Simulation summary

We ran DFT (r2SCAN) on SrSb$_4$Te$_6$I$_2$ (No. 20) and found that its shear modulus is 9 GPa and its Young's modulus is 22 GPa.